First-principles data

Q: What does r2SCAN+rVV10 give for rutile TiO2 with 2 Al for Ti and 1 O vacancy in 16 formula units (lowest arrangement found, (001) film at +2% biaxial strain, space group Cm) (remark: not checked against measurements; the rutile cell can't hold a distortion that may lower it)?
A: The ΔE_strain relative to the unstrained structure is 24.9 meV per formula unit and the mean biaxial stress (negative if compressive) is 6.1 GPa.

Task: estimate the DFT (LDA) result for perovskite CaHfO3 ((001) film at 0% biaxial strain, space group P21/m) (remark: not checked against measurements; functionals give different space groups).
Answer: ΔE_strain relative to the unstrained structure 0.2 meV per formula unit and mean biaxial stress (negative if compressive) 0.1 GPa

Task: estimate the DFT-PBEsol result for the rutile phase of TiO2 (-2% biaxially strained (111) film, Cm structure) (remark: not checked against measurements; its symmetry isn't settled).
Answer: ΔE_strain relative to the unstrained structure 33.0 meV per formula unit and mean biaxial stress (negative if compressive) -8.9 GPa

Q: What does DFT (LDA) give for LaAlO3 in its perovskite form (coherently strained (001) film, biaxial ε∥ = -3%, I4/mcm symmetry) (remark: not checked against measurements)?
A: The ΔE_strain relative to the unstrained structure is 110.6 meV per formula unit and the mean biaxial stress (negative if compressive) is -12.7 GPa.

Task: estimate the r2SCAN+rVV10 result for the rutile phase of TiO2 ((111) film coherently strained to IrO2, space group C2/m) (remark: not checked against measurements; its symmetry isn't settled).
Answer: ΔE_strain relative to the unstrained structure 31.9 meV per formula unit, mean biaxial stress (negative if compressive) -2.1 GPa, film in-plane strain set through the basal cell parameter (positive in tension) -2.40 % and in-plane strain ε∥ applied via c (> 0 for tension) 7.12 %

Q: What does r2SCAN+rVV10 give for Zr-substituted perovskite SrTiO3 (1 Zr on Ti sites per 4 formula units) ((110) epi layer, fully strained to SrRuO3, sp. gr. P1) (remark: not checked against measurements; for one orientation of the dopants)?
A: The ΔE_strain relative to the unstrained structure is 25.4 meV per formula unit, the mean biaxial stress (negative if compressive) is -4.2 GPa and the biaxial epitaxial strain η (negative = compressive, positive = tensile) is -1.09 %.

Q: What does DFT (LDA) give for rutile TiO2 with 2 Al for Ti and 1 O vacancy in 8 formula units (lowest arrangement found, (101) film at -1% biaxial strain, space group P1) (remark: not checked against measurements)?
A: The ΔE_strain relative to the unstrained structure is 6.3 meV per formula unit and the mean biaxial stress (negative if compressive) is -3.6 GPa.

Task: estimate the DFT-PBEsol result for SrTiO3 in its perovskite form (epitaxial (001) film at 0% misfit strain, monoclinic Cc) (remark: not checked against measurements; its symmetry isn't settled).
Answer: ΔE_strain relative to the unstrained structure -0.3 meV per formula unit and mean biaxial stress (negative if compressive) 0.0 GPa

Task: estimate the DFT (LDA) result for Hf-substituted perovskite SrTiO3 (1 Hf on Ti sites per 4 formula units) ((110) epilayer with +2% biaxial strain, sp. gr. P1) (remark: not checked against measurements; for one orientation of the dopants).
Answer: ΔE_strain relative to the unstrained structure 40.1 meV per formula unit and mean biaxial stress (negative if compressive) 5.5 GPa

Q: What does r2SCAN+rVV10 give for rutile TiO2 ((111) film strained 25% of the way to the lattice of SnO2, space group C2) (remark: not checked against measurements; its symmetry isn't settled)?
A: The ΔE_strain relative to the unstrained structure is 11.4 meV per formula unit, the mean biaxial stress (negative if compressive) is 4.5 GPa, the film in-plane strain set through the basal cell parameter (positive in tension) is 0.89 % and the in-plane strain ε∥ applied via c (> 0 for tension) is 2.12 %.

Q: What does DFT-PBEsol give for Be-doped rock-salt MgO (2 Be replacing Mg in 16 formula units) (single SQS, (001) film coherently strained to TiN, space group P1) (remark: not checked against measurements)?
A: The ΔE_strain relative to the unstrained structure is 0.3 meV per formula unit, the mean biaxial stress (negative if compressive) is 0.9 GPa and the biaxial epitaxial strain η (negative = compressive, positive = tensile) is 0.34 %.

Task: estimate the DFT (LDA) result for a rutile cell of 8 TiO2 formula units with 2 Ti replaced with Al and 1 O atom removed (lowest arrangement found, (101) film strained 50% of the way to the lattice of IrO2, space group P1) (remark: not checked against measurements).
Answer: ΔE_strain relative to the unstrained structure 0.8 meV per formula unit, mean biaxial stress (negative if compressive) 0.0 GPa, film in-plane strain set through the basal cell parameter (positive in tension) -0.71 % and in-plane strain ε∥ applied via c (> 0 for tension) 3.63 %

Q: What does r2SCAN+rVV10 give for KNbO3 in its perovskite form (coherently strained (001) film, biaxial ε∥ = -3%, P4mm symmetry) (remark: not checked against measurements)?
A: The ΔE_strain relative to the unstrained structure is 78.4 meV per formula unit and the mean biaxial stress (negative if compressive) is -8.0 GPa.

Q: What does DFT (LDA) give for Ruddlesden-Popper Sr3Hf2O7 ((001) film at -2% biaxial strain, space group C2/c) (remark: not checked against measurements)?
A: The ΔE_strain relative to the unstrained structure is 90.8 meV per formula unit and the mean biaxial stress (negative if compressive) is -3.0 GPa.

Task: estimate the DFT-PBEsol result for SrZrO3 in its perovskite form (coherently strained (111) film, biaxial ε∥ = -2%, P21/c symmetry) (remark: not checked against measurements).
Answer: ΔE_strain relative to the unstrained structure 45.2 meV per formula unit and mean biaxial stress (negative if compressive) -5.8 GPa

Task: estimate the DFT-PBEsol result for BaZrO3 in its perovskite form ((110) film at +2% biaxial strain, space group Ibam) (remark: not checked against measurements).
Answer: ΔE_strain relative to the unstrained structure 51.0 meV per formula unit and mean biaxial stress (negative if compressive) 5.7 GPa